Computed values

## IrAg2Zn8 (Immm)
PET-MAD-S 1.6 (machine-learned potential) results
volume: 15 Å³ per atom